- β-Si3N4 (P6_3/m, hexagonal), hydrogen–silicon complex (H_{i}–Si_{N}), charge +1, spin 1/2, on the N site with 3 Si at a mean 1.74 Å, about Cs symmetry, nucleus: N with 3 Si at 1.68 to 1.73 Å, 3.12 Å from the atom with the most spin: r²SCAN on HSE06 geometries (remark: this charge is never the stable one; in a test radical the isotropic part was over 25% off the all-electron value) isotropic ¹⁴N hfcc 16.4 MHz, ¹⁴N anisotropic hyperfine constant b (A∥ = a + 2b) 2.23 MHz